LiNa7O4 (C2/m) by PBE+D4 -> hole mass (harmonic mean over directions) 1.105 m_e
Zr3Ag3Au2 (Pmm2) by r2SCAN+D3(BJ) (remark: doubtful: it includes the strain energy of another functional's geometry) -> energy of formation -0.1 eV per atom
B4PAsSb2 (Cm) by PBEsol -> mean electron mass 0.30 electron masses
CsCl-type MnRh by PBE -> net moment 2.0 μB per atom
LiPtFeF6 (P-31c) by PBE+U -> lattice constant a 5.209 Å, lattice constant c 9.463 Å
Sb2CuSn (Fm-3m) by MACE-MPA-0 (machine-learned potential) -> volume 24 Å³ per atom
normal spinel MgIn2S4 by WC -> lowest optical phonon at the zone centre (negative if imaginary) 46.70 cm⁻¹
InLiO (P4/mmm) by MACE-MPA-0 (machine-learned potential) -> bulk modulus 72 GPa
KCu2TaSe4 (Ama2), -1% biaxial strain in the (010) plane by r²SCAN -> calculated smallest direct gap 1.847 eV
Hg2SSe (R3m) by LDA -> lowest optical phonon at the zone centre (negative if imaginary) 17.09 cm⁻¹
L12 LiAl3, +0.75% uniaxial strain along [111] by PBEsol -> lowest optical phonon at the zone centre (negative if imaginary) 211.3 cm⁻¹
V2NbN3 (P-6), +2.25% biaxial strain in the (0001) plane, other dimensions held by PET-OMAD-S (machine-learned potential) -> energy relative to the unstrained cell 20.16 meV/atom, mean in-plane stress, positive in tension 14.05 GPa
TmCo2Ge3 (Pbcm) by PBE -> energy of formation -0.5 eV per atom
BaPbO3 (Imma) by HSE06@PBE -> calculated band gap 0.5 eV
CdO (Fm-3m) by optB88-vdW -> bulk modulus 130 GPa [experiment: bulk modulus 148 GPa (monteponite, isothermal)]
CdZnTe2 (P3m1), +1.6% biaxial strain in the (0001) plane by PBEsol -> hole mass (harmonic mean over directions) 0.190 m_e, energy relative to the unstrained cell 3.668 meV/atom, mean in-plane stress, positive in tension 1.264 GPa
CdZn3O4 (P1) by PBEsol -> volume 13 Å³ per atom
InGa2Bi3 (P3m1), +1.5% biaxial strain in the (10-10) plane by PET-OMAD-S (machine-learned potential) -> energy relative to the unstrained cell 2.765 meV/atom, mean in-plane stress, positive in tension 0.901 GPa
Ti3Co3Ge2Si (P-6), +3.6% uniaxial strain along [1-100] by MACE-MPA-0 (machine-learned potential) -> energy relative to the unstrained cell 7.437 meV/atom, uniaxial stress, positive in tension 4.735 GPa
LaTaO4 (I-4m2), +1% uniaxial strain along [110], other dimensions held by PBEsol -> energy relative to the unstrained cell 0.939 meV/atom, uniaxial stress, positive in tension 2.202 GPa
Ta3Hf4TiSi8 (Pmm2) by PBEsol -> density of states within about 0.4 eV of the Fermi level 0.529 states/eV per atom
ZrNbO4 (P-4m2) by PBEsol -> density of states within about 0.2 eV of the Fermi level 0.637 states/eV per atom
HfSiN2O (Cc) by HSE06@PBE -> calculated band gap 5.0 eV
zinc blende SnC by MACE-MPA-0 (machine-learned potential) -> Vickers hardness (empirical estimate) 7.292 GPa, longitudinal speed of sound in a polycrystal 5.420 km/s, transverse speed of sound in a polycrystal 2.674 km/s, elastic Debye temperature 354.2 K